First-principles data

At the DFT-r2SCAN level, tetragonal Sr$_2$Au$_3$Al$_4$Sb in P$\bar{4}$m2, No. 115 shows a DOS near E$_F$ (about ±0.4 eV) of 0.401 states/eV per atom.
According to SOGGA11, Cd substituting for Cu in ZrAuCu in P-6m2 (1 in 12) has a DOS near E$_F$ (about ±0.4 eV) of 0.607 states/eV per atom.
At the DFT-PBEsol level, an ultrathin sheet of AgBrCl shows a DOS near E$_F$ (about ±0.4 eV) of 0.748 states/eV per atom.
According to r²SCAN+SOC, the point defect $\mathrm{Bi_{Se}}$ (next to 3 Ta) in trigonal ZrTaSe$_4$ in P$\bar{3}$m1, No. 164 (substituted fraction x = 1/16) has a DOS near E$_F$ (about ±0.4 eV) of 0.361 states/eV per atom.
At the MS-PBEl level, the point defect $\mathrm{Li_{Ag}}$ (next to 9 Ag and 1 Sc) in tetragonal ScAg$_5$ in P4/mmm, No. 123 (substituted fraction x = 1/20) shows a DOS near E$_F$ (about ±0.4 eV) of 0.406 states/eV per atom.
According to DFT-r2SCAN, the point defect $\mathrm{Ga_{Hg}}$ in trigonal HgGeSe in P3m1, No. 156 (25% Ga doping) has a DOS near E$_F$ (about ±0.4 eV) of 0.250 states/eV per atom.
According to DFT-HSE06, a neutral Pt vacancy in FePtNi2 in I4/mmm (32-atom cell) has a DOS near E$_F$ (about ±0.4 eV) of 0.310 states/eV per atom, a spin polarisation in the vicinity of the Fermi level of -30.05 %, a total magnetization of the cell of 42.57 μB and a largest single-site spin moment (m$_{max}$) of 3.579 μB.
At the vdW-DF-cx level, L12 TiCo3 in Pm-3m shows a DOS near E$_F$ (about ±0.4 eV) of 1.269 states/eV per atom, a spin polarisation in the vicinity of the Fermi level of -48.08 % and a largest single-site spin moment (m$_{max}$) of 1.001 μB.
According to DFT-PBEsol, the point defect $\mathrm{Sn_{Al}}$ in cubic Co$_2$FeAl in Fm$\bar{3}$m, No. 225 (substituted fraction x = 1/8) (remark: doubtful) has a DOS near E$_F$ (about ±0.4 eV) of 0.517 states/eV per atom and a spin polarisation in the vicinity of the Fermi level of -19.81 %.
According to LAK, La4PdRh3 in Cm has a DOS near E$_F$ (about ±0.4 eV) of 0.449 states/eV per atom.
According to AM05, a neutral H interstitial in HfTi2C2N in I4mm (30-atom cell) has a DOS near E$_F$ (about ±0.4 eV) of 0.276 states/eV per atom.
At the DFT-PBEsol level, the neutral point defect $\mathrm{Cu_{Al}}$ in rhombohedral Sc$_4$Ag$_2$CuAl in R$\bar{3}$m, No. 166 (32 atoms per supercell) shows a DOS near E$_F$ (about ±0.4 eV) of 0.915 states/eV per atom.
According to BEEF-vdW, Cd substituting for Cu in ZrCo4Cu in F-43m (1 in 4) has a DOS near E$_F$ (about ±0.4 eV) of 1.169 states/eV per atom, a spin polarisation in the vicinity of the Fermi level of -61.93 %, a total magnetization of the cell of 18.08 μB and a largest single-site spin moment (m$_{max}$) of 1.322 μB.
At the AM05 level, the point defect $\mathrm{Ce_{Y}}$ in ThSi2-type yttrium disilicide (substituted fraction x = 1/10) shows a DOS near E$_F$ (about ±0.4 eV) of 0.623 states/eV per atom.
At the r²SCAN+D3(BJ)+SOC level, monoclinic Zn$_{25}$Cd$_2$ in C2/m, No. 12 (two solute atoms near each other) shows a DOS near E$_F$ (about ±0.4 eV) of 0.195 states/eV per atom.
According to DFT-PBEsol, tetragonal cerium orthoniobate (CeNbO$_4$) in I4$_1$/a, No. 88 (remark: doubtful) has a DOS near E$_F$ (about ±0.4 eV) of 1.304 states/eV per atom.
According to DFT-r2SCAN, VFe2Pt6 in Fmmm (remark: doubtful) has a DOS near E$_F$ (about ±0.4 eV) of 0.573 states/eV per atom, a spin polarisation in the vicinity of the Fermi level of -42.05 % and a largest single-site spin moment (m$_{max}$) of 3.332 μB.
According to r²SCAN+SOC, the point defect $\mathrm{B_{C}}$ (site 2 of 3) in monoclinic Zr$_7$C$_3$N$_4$ in Cm, No. 8 (substituted fraction x = 1/9) has a DOS near E$_F$ (about ±0.4 eV) of 0.227 states/eV per atom.
At the vdW-DF2 level, the neutral point defect $\mathrm{O_{i}}$ in tetragonal VCo$_3$Si$_5$ in I$\bar{4}$m2, No. 119 (36 atoms per supercell) shows a DOS near E$_F$ (about ±0.4 eV) of 0.329 states/eV per atom.
At the DFT-HSE06 level, the neutral point defect $\mathrm{V_{Ag}}$ in tetragonal YPtAg$_2$ in I4/mmm, No. 139 (36 atoms per supercell) shows a DOS near E$_F$ (about ±0.4 eV) of 0.260 states/eV per atom.
According to DFT-r2SCAN, the point defect $\mathrm{Zn_{In}}$ in rhombohedral Sc$_3$InS in R$\bar{3}$m, No. 166 (substituted fraction x = 1/7) has a DOS near E$_F$ (about ±0.4 eV) of 0.545 states/eV per atom.
According to optPBE-vdW, Se substituting for S in 1T-NbS2 in P-3m1 (12.5% Se) has a DOS near E$_F$ (about ±0.4 eV) of 0.540 states/eV per atom.
According to DFT-PBEsol, Y substituting for Sc in Sc2ZnAl in P4/mmm (12.5% Y) has a DOS near E$_F$ (about ±0.4 eV) of 0.636 states/eV per atom.
According to DFT-r2SCAN, the point defect $\mathrm{Cu_{Pd}}$ (site 2 of 4) in tetragonal Pd$_9$AgSn$_2$ in P4/mmm, No. 123 (substituted fraction x = 1/18) has a DOS near E$_F$ (about ±0.4 eV) of 0.631 states/eV per atom.
At the vdW-DF2 level, orthorhombic Pd$_7$Au$_3$Zn$_2$ in Fmmm, No. 69 shows a DOS near E$_F$ (about ±0.4 eV) of 0.675 states/eV per atom.
At the DFT-PBEsol level, L10 NiFe in P4/mmm, No. 123 shows a DOS near E$_F$ (about ±0.4 eV) of 0.839 states/eV per atom, a spin polarisation in the vicinity of the Fermi level of -20.40 % and a largest single-site spin moment (m$_{max}$) of 2.574 μB. In experiments on Fe0.5Ni0.5 (alloy, Fm-3m), the ordered moment is 2.6 μB (for Fe, neutron diffraction and magnetometry).
At the OFR2 level, the neutral point defect $\mathrm{V_{Hf}}$ (site 2 of 3) in monoclinic YHf$_5$N$_6$ in C2/m, No. 12 (36 atoms per supercell) shows a DOS near E$_F$ (about ±0.4 eV) of 0.229 states/eV per atom.
At the DFT-r2SCAN level, the neutral point defect $\mathrm{V_{Ge}}$ in tetragonal CaGeN in P4/nmm, No. 129 (24 atoms per supercell) shows a DOS near E$_F$ (about ±0.4 eV) of 0.190 states/eV per atom.
At the OFR2 level, Ca2Mg3Ga in R-3m shows a DOS near E$_F$ (about ±0.4 eV) of 0.601 states/eV per atom.
At the DFT-r2SCAN level, the neutral point defect $\mathrm{V_{Nb}}$ (site 2 of 3) in trigonal Ta$_2$Nb$_3$C$_2$N$_3$ in P3m1, No. 156 (40 atoms per supercell) shows a DOS near E$_F$ (about ±0.4 eV) of 0.386 states/eV per atom.
At the r²SCAN+D3(BJ) level, the point defect $\mathrm{Pt_{Nb}}$ in 2H-niobium(IV) selenide (substituted fraction x = 1/8) (remark: doubtful: the average over energy may be far from the value at the Fermi level itself, and can even change the other way) shows a DOS near E$_F$ (about ±0.4 eV) of 0.443 states/eV per atom.
According to DFT-PBEsol, the neutral point defect $\mathrm{V_{Sc}}$ (next to 7 Ag, 1 Cu and 6 Sc) in orthorhombic Sc$_6$Ag$_5$Cu in Immm, No. 71 (24 atoms per supercell) has a DOS near E$_F$ (about ±0.4 eV) of 0.911 states/eV per atom.